Calculated properties

## the gas-phase ligand exchange MoF6 + SiH(CH3)3 → MoHF5 + SiF(CH3)3
transition-state theory with Eckart tunneling on PBE0-D3(BJ)//ωB97X-D3(BJ) results
remark: not checked against measurements; part of the path wasn't followed, so the barrier may be higher
log10 of the rate constant in cm³ molecule⁻¹ s⁻¹ (100 °C, high-pressure limit): -22.7
log10 of the rate constant in cm³ molecule⁻¹ s⁻¹ (200 °C, high-pressure limit): -21.0
log10 of the rate constant in cm³ molecule⁻¹ s⁻¹ (300 °C, high-pressure limit): -19.8
log10 of the rate constant in cm³ molecule⁻¹ s⁻¹ (400 °C, high-pressure limit): -19.0

## In(CH3)3 + HCOOH → In(HCOO)(CH3)2 + CH4 (gas-phase protonolysis)
transition-state theory with Eckart tunneling on PW6B95-D3(BJ)//ωB97X-D3(BJ) results
remark: the same calculation in ωB97M-V missed its lab check on rates; overstated, as the saddle lies below the reactants
log10 of the rate constant in cm³ molecule⁻¹ s⁻¹ (100 °C, high-pressure limit): -12.4
log10 of the rate constant in cm³ molecule⁻¹ s⁻¹ (200 °C, high-pressure limit): -12.9
log10 of the rate constant in cm³ molecule⁻¹ s⁻¹ (300 °C, high-pressure limit): -13.2
log10 of the rate constant in cm³ molecule⁻¹ s⁻¹ (400 °C, high-pressure limit): -13.4

## gas-phase reaction CoCp2 + Si(OH)(NH2)3 → Co(OSi(NH2)3)Cp + CpH, second reactant: a molecular model of a silanol on nitride; surface modeled: silicon nitride
transition-state theory with Eckart tunneling on PBE0-D3(BJ)//ωB97X-D3(BJ) results
remark: not checked against measurements; another of the model's groups binds in the highest saddle, which may lie too low; needs a change of spin, so may be far slower
log10 of the rate constant in cm³ molecule⁻¹ s⁻¹ (100 °C, quartet path, high-pressure limit): -19.8
log10 of the rate constant in cm³ molecule⁻¹ s⁻¹ (200 °C, quartet path, high-pressure limit): -18.8
log10 of the rate constant in cm³ molecule⁻¹ s⁻¹ (300 °C, quartet path, high-pressure limit): -18.1
log10 of the rate constant in cm³ molecule⁻¹ s⁻¹ (400 °C, quartet path, high-pressure limit): -17.6

## gas-phase ligand exchange Cu(iPr-amd) + AlH(CH3)2 → CuH + Al(iPr-amd)(CH3)2, iPr-amd: N,N'-diisopropylacetamidinate
transition-state theory with Eckart tunneling on ωB97M-V//ωB97X-D3(BJ) results
remark: not checked against measurements; in ωB97M-V at 300 °C it's limited by collisions, so only an upper bound; overstated, as the saddle lies below the reactants
log10 of the rate constant in cm³ molecule⁻¹ s⁻¹ (100 °C, high-pressure limit): -9.5
log10 of the rate constant in cm³ molecule⁻¹ s⁻¹ (200 °C, high-pressure limit): -9.4
log10 of the rate constant in cm³ molecule⁻¹ s⁻¹ (300 °C, high-pressure limit): -9.4
log10 of the rate constant in cm³ molecule⁻¹ s⁻¹ (400 °C, high-pressure limit): -9.4

## gas-phase protolysis Ru(EtCp)(dmpd) + HI → Ru(EtCp)I + Hdmpd, Hdmpd: 2,4-dimethyl-1,3-pentadiene, dmpd: 2,4-dimethylpentadienyl
transition-state theory with Eckart tunneling on PW6B95-D3(BJ)//ωB97X-D3(BJ) results
remark: the same calculation in ωB97M-V missed its lab check on rates; a far lower saddle may exist
log10 of the rate constant in cm³ molecule⁻¹ s⁻¹ (100 °C, high-pressure limit): -15.8
log10 of the rate constant in cm³ molecule⁻¹ s⁻¹ (200 °C, high-pressure limit): -14.8
log10 of the rate constant in cm³ molecule⁻¹ s⁻¹ (300 °C, high-pressure limit): -14.7
log10 of the rate constant in cm³ molecule⁻¹ s⁻¹ (400 °C, high-pressure limit): -14.6

## formation of SiH3N(CH2)(CH3) and CH4 from SiH3N(CH3)2 and CH3 via gas-phase abstraction
transition-state theory with Eckart tunneling on r2SCAN-D4//ωB97X-D3(BJ) results
log10 of the rate constant in cm³ molecule⁻¹ s⁻¹ (100 °C, high-pressure limit): -15.2
log10 of the rate constant in cm³ molecule⁻¹ s⁻¹ (200 °C, high-pressure limit): -14.8
log10 of the rate constant in cm³ molecule⁻¹ s⁻¹ (300 °C, high-pressure limit): -14.4
log10 of the rate constant in cm³ molecule⁻¹ s⁻¹ (400 °C, high-pressure limit): -14.2

## gas-phase oxidative addition MoCp(CO)(NO) + H2 → MoH2Cp(CO)(NO)
transition-state theory with Eckart tunneling on PBE0-D3(BJ)//ωB97X-D3(BJ) (ωB97X-V for some structures) results
remark: the same calculation in ωB97M-V missed its lab check on rates; needs a change of spin, so may be far slower; may be far slower at low pressure; the pair may be trapped as a complex; a path in another spin may be far faster
log10 of the rate constant in cm³ molecule⁻¹ s⁻¹ (100 °C, quintet path, high-pressure limit): -36.7
log10 of the rate constant in cm³ molecule⁻¹ s⁻¹ (200 °C, quintet path, high-pressure limit): -31.2
log10 of the rate constant in cm³ molecule⁻¹ s⁻¹ (300 °C, quintet path, high-pressure limit): -27.6
log10 of the rate constant in cm³ molecule⁻¹ s⁻¹ (400 °C, quintet path, high-pressure limit): -25.0

## the gas-phase ligand exchange Rh(cod)Cp + Al(CH3)3 → Rh(CH3)(cod) + Al(CH3)2Cp, cod: 1,5-cyclooctadiene
transition-state theory with Eckart tunneling on ωB97M-V//ωB97X-D3(BJ) results
remark: not checked against measurements
log10 of the rate constant in cm³ molecule⁻¹ s⁻¹ (100 °C, high-pressure limit): -30.1
log10 of the rate constant in cm³ molecule⁻¹ s⁻¹ (200 °C, high-pressure limit): -25.4
log10 of the rate constant in cm³ molecule⁻¹ s⁻¹ (300 °C, high-pressure limit): -22.9
log10 of the rate constant in cm³ molecule⁻¹ s⁻¹ (400 °C, high-pressure limit): -21.6

## the gas-phase ligand exchange Ir(acac)(CO)2 + Si2H6 → IrH(CO)2 + CH3C(O)CHC(CH3)OSiH2SiH3, acac: acetylacetonate
transition-state theory with Eckart tunneling on ωB97M-V//ωB97X-D3(BJ) results
remark: not checked against measurements
log10 of the rate constant in cm³ molecule⁻¹ s⁻¹ (100 °C, high-pressure limit): -28.1
log10 of the rate constant in cm³ molecule⁻¹ s⁻¹ (200 °C, high-pressure limit): -24.9
log10 of the rate constant in cm³ molecule⁻¹ s⁻¹ (300 °C, high-pressure limit): -23.1
log10 of the rate constant in cm³ molecule⁻¹ s⁻¹ (400 °C, high-pressure limit): -21.8

## vapor-phase conversion of WF6 and BH3 into WHF5 and BH2F by exchange of ligands
transition-state theory with Eckart tunneling on PBE0-D3(BJ)//ωB97X-D3(BJ) (ωB97X-V for some structures) results
remark: not checked against measurements
log10 of the rate constant in cm³ molecule⁻¹ s⁻¹ (100 °C, high-pressure limit): -16.6
log10 of the rate constant in cm³ molecule⁻¹ s⁻¹ (200 °C, high-pressure limit): -15.8
log10 of the rate constant in cm³ molecule⁻¹ s⁻¹ (300 °C, high-pressure limit): -15.2
log10 of the rate constant in cm³ molecule⁻¹ s⁻¹ (400 °C, high-pressure limit): -14.7

## vapor-phase conversion of SiHCl3 and AlI3 into SiHCl2I and AlClI2 by exchange of ligands
transition-state theory with Eckart tunneling on PBE0-D3(BJ)//ωB97X-D3(BJ) results
remark: not checked against measurements
log10 of the rate constant in cm³ molecule⁻¹ s⁻¹ (100 °C, high-pressure limit): -21.7
log10 of the rate constant in cm³ molecule⁻¹ s⁻¹ (200 °C, high-pressure limit): -20.4
log10 of the rate constant in cm³ molecule⁻¹ s⁻¹ (300 °C, high-pressure limit): -19.5
log10 of the rate constant in cm³ molecule⁻¹ s⁻¹ (400 °C, high-pressure limit): -18.8

## the gas-phase oxygen transfer MoO3 + CO → MoO2 + CO2
transition-state theory with Eckart tunneling on ωB97M-V//ωB97X-D3(BJ) results
remark: this method missed its lab check on rates; in ωB97M-V at 300 °C it's limited by the products' separation, so only an upper bound; part of the path wasn't followed, so the barrier may be higher; needs a change of spin, so may be far slower; overstated, as the saddle lies below the reactants; the pair may be trapped as a complex
log10 of the rate constant in cm³ molecule⁻¹ s⁻¹ (100 °C, singlet path, high-pressure limit): -12.2
log10 of the rate constant in cm³ molecule⁻¹ s⁻¹ (200 °C, singlet path, high-pressure limit): -11.5
log10 of the rate constant in cm³ molecule⁻¹ s⁻¹ (300 °C, singlet path, high-pressure limit): -11.0
log10 of the rate constant in cm³ molecule⁻¹ s⁻¹ (400 °C, singlet path, high-pressure limit): -10.8

## vapor-phase conversion of SiHCl3 and SiH3N(CH3)2 into SiCl3N(CH3)2 and SiH4 by exchange of ligands
transition-state theory with Eckart tunneling on ωB97M-V//ωB97X-D3(BJ) results
remark: not checked against measurements; part of the path wasn't followed, so the barrier may be higher
log10 of the rate constant in cm³ molecule⁻¹ s⁻¹ (100 °C, high-pressure limit): -27.6
log10 of the rate constant in cm³ molecule⁻¹ s⁻¹ (200 °C, high-pressure limit): -25.1
log10 of the rate constant in cm³ molecule⁻¹ s⁻¹ (300 °C, high-pressure limit): -23.5
log10 of the rate constant in cm³ molecule⁻¹ s⁻¹ (400 °C, high-pressure limit): -22.3

## gas-phase H2 activation by RhCl(PF3)2 through oxidative addition to yield RhH2Cl(PF3)2
transition-state theory with Eckart tunneling on CCSD(T)//ωB97X-D3(BJ) results
remark: the same calculation in ωB97M-V missed its lab check on rates; in ωB97M-V at 300 °C it's limited by collisions, so only an upper bound; overstated, as the saddle lies below the reactants; may be far slower at low pressure; its basis overbinds saddles with such heavy atoms, so the barrier is probably too low
log10 of the rate constant in cm³ molecule⁻¹ s⁻¹ (100 °C, high-pressure limit): -8.8
log10 of the rate constant in cm³ molecule⁻¹ s⁻¹ (200 °C, high-pressure limit): -8.9
log10 of the rate constant in cm³ molecule⁻¹ s⁻¹ (300 °C, high-pressure limit): -9.1
log10 of the rate constant in cm³ molecule⁻¹ s⁻¹ (400 °C, high-pressure limit): -9.4

## the gas-phase oxidative addition Pt(CH3)2(CO) + NH3 → PtH(CH3)2(NH2)(CO)
transition-state theory with Eckart tunneling on r2SCAN-D4//ωB97X-D3(BJ) results
remark: the same calculation in ωB97M-V missed its lab check on rates; may be far slower at low pressure
log10 of the rate constant in cm³ molecule⁻¹ s⁻¹ (100 °C, high-pressure limit): -25.3
log10 of the rate constant in cm³ molecule⁻¹ s⁻¹ (200 °C, high-pressure limit): -22.8
log10 of the rate constant in cm³ molecule⁻¹ s⁻¹ (300 °C, high-pressure limit): -21.1
log10 of the rate constant in cm³ molecule⁻¹ s⁻¹ (400 °C, high-pressure limit): -19.9

## vapor-phase SiH2 insertion into a bond of WF6 producing W(SiH2F)F5
transition-state theory with Eckart tunneling on PBE0-D3(BJ)//ωB97X-D3(BJ) results
remark: the same calculation in ωB97M-V missed its lab check on rates; may be far slower at low pressure
log10 of the rate constant in cm³ molecule⁻¹ s⁻¹ (100 °C, high-pressure limit): -13.3
log10 of the rate constant in cm³ molecule⁻¹ s⁻¹ (200 °C, high-pressure limit): -13.1
log10 of the rate constant in cm³ molecule⁻¹ s⁻¹ (300 °C, high-pressure limit): -12.9
log10 of the rate constant in cm³ molecule⁻¹ s⁻¹ (400 °C, high-pressure limit): -12.8

## vapor-phase conversion of Nb(CH3O)5 and SiH2Cl2 into Nb(CH3O)4Cl and SiH2ClOCH3 by exchange of ligands
transition-state theory with Eckart tunneling on PW6B95-D3(BJ)//ωB97X-D3(BJ) results
remark: not checked against measurements; a lower saddle may exist; overstated, as the saddle lies below the reactants
log10 of the rate constant in cm³ molecule⁻¹ s⁻¹ (100 °C, high-pressure limit): -13.9
log10 of the rate constant in cm³ molecule⁻¹ s⁻¹ (200 °C, high-pressure limit): -14.4
log10 of the rate constant in cm³ molecule⁻¹ s⁻¹ (300 °C, high-pressure limit): -14.7
log10 of the rate constant in cm³ molecule⁻¹ s⁻¹ (400 °C, high-pressure limit): -14.9

## gas-phase reaction H2O + Si(CH3)(OSiH3)3 → CH4 + Si(OH)(OSiH3)3, second reactant: a molecular model of a methyl; surface modeled: a low-k organosilicate
transition-state theory with Eckart tunneling on PW6B95-D3(BJ)//ωB97X-D3(BJ) results
remark: not checked against measurements
log10 of the rate constant in cm³ molecule⁻¹ s⁻¹ (100 °C, high-pressure limit): -38.7
log10 of the rate constant in cm³ molecule⁻¹ s⁻¹ (200 °C, high-pressure limit): -33.6
log10 of the rate constant in cm³ molecule⁻¹ s⁻¹ (300 °C, high-pressure limit): -30.2
log10 of the rate constant in cm³ molecule⁻¹ s⁻¹ (400 °C, high-pressure limit): -27.8

## formation of Al(CH3)2 and H2O from AlH(CH3)2 and OH via gas-phase abstraction
transition-state theory with Eckart tunneling on PW6B95-D3(BJ)//ωB97X-D3(BJ) results
remark: in ωB97M-V at 300 °C it's limited by collisions, so only an upper bound; overstated, as the saddle lies below the reactants
log10 of the rate constant in cm³ molecule⁻¹ s⁻¹ (100 °C, high-pressure limit): -9.2
log10 of the rate constant in cm³ molecule⁻¹ s⁻¹ (200 °C, high-pressure limit): -9.2
log10 of the rate constant in cm³ molecule⁻¹ s⁻¹ (300 °C, high-pressure limit): -9.1
log10 of the rate constant in cm³ molecule⁻¹ s⁻¹ (400 °C, high-pressure limit): -9.1

## the gas-phase reaction NH3 + cyclo[OSiH2OSiH2OSiH2OSiH2] → NH2SiH2OSiH2OSiH2OSiH2OH, second reactant: a molecular model of a siloxane ring of four Si; surface modeled: silica
transition-state theory with Eckart tunneling on PBE0-D3(BJ)//ωB97X-D3(BJ) results
remark: not checked against measurements
log10 of the rate constant in cm³ molecule⁻¹ s⁻¹ (100 °C, high-pressure limit): -30.1
log10 of the rate constant in cm³ molecule⁻¹ s⁻¹ (200 °C, high-pressure limit): -26.6
log10 of the rate constant in cm³ molecule⁻¹ s⁻¹ (300 °C, high-pressure limit): -24.2
log10 of the rate constant in cm³ molecule⁻¹ s⁻¹ (400 °C, high-pressure limit): -22.6

## formation of ZnCl and SiH3Cl from ZnCl2 and SiH3 via gas-phase abstraction
transition-state theory with Eckart tunneling on r2SCAN-D4//ωB97X-D3(BJ) results
log10 of the rate constant in cm³ molecule⁻¹ s⁻¹ (100 °C, high-pressure limit): -12.4
log10 of the rate constant in cm³ molecule⁻¹ s⁻¹ (200 °C, high-pressure limit): -12.4
log10 of the rate constant in cm³ molecule⁻¹ s⁻¹ (300 °C, high-pressure limit): -12.3
log10 of the rate constant in cm³ molecule⁻¹ s⁻¹ (400 °C, high-pressure limit): -12.2

## the gas-phase reaction RuCp2 + Si(NH2)4 → Ru(NHSi(NH2)3)Cp + CpH, second reactant: a molecular model of an amino group; surface modeled: silicon nitride
transition-state theory with Eckart tunneling on PBE0-D3(BJ)//ωB97X-D3(BJ) results
remark: not checked against measurements; another of the model's groups binds in the highest saddle, which may lie too low
log10 of the rate constant in cm³ molecule⁻¹ s⁻¹ (100 °C, high-pressure limit): -39.9
log10 of the rate constant in cm³ molecule⁻¹ s⁻¹ (200 °C, high-pressure limit): -34.6
log10 of the rate constant in cm³ molecule⁻¹ s⁻¹ (300 °C, high-pressure limit): -31.1
log10 of the rate constant in cm³ molecule⁻¹ s⁻¹ (400 °C, high-pressure limit): -28.6

## TiCl4 + N2H4 → Ti(NH2NH)Cl3 + HCl (gas-phase protonolysis)
transition-state theory with Eckart tunneling on PBE0-D3(BJ)//ωB97X-D3(BJ) results
remark: the same calculation in ωB97M-V missed its lab check on rates
log10 of the rate constant in cm³ molecule⁻¹ s⁻¹ (100 °C, high-pressure limit): -14.5
log10 of the rate constant in cm³ molecule⁻¹ s⁻¹ (200 °C, high-pressure limit): -14.4
log10 of the rate constant in cm³ molecule⁻¹ s⁻¹ (300 °C, high-pressure limit): -14.3
log10 of the rate constant in cm³ molecule⁻¹ s⁻¹ (400 °C, high-pressure limit): -14.3

## SiF4 + HI → SiF3I + HF (gas-phase protonolysis)
transition-state theory with Eckart tunneling on r2SCAN-D4//ωB97X-D3(BJ) results
remark: the same calculation in ωB97M-V missed its lab check on rates
log10 of the rate constant in cm³ molecule⁻¹ s⁻¹ (100 °C, high-pressure limit): -35.2
log10 of the rate constant in cm³ molecule⁻¹ s⁻¹ (200 °C, high-pressure limit): -30.3
log10 of the rate constant in cm³ molecule⁻¹ s⁻¹ (300 °C, high-pressure limit): -27.1
log10 of the rate constant in cm³ molecule⁻¹ s⁻¹ (400 °C, high-pressure limit): -24.9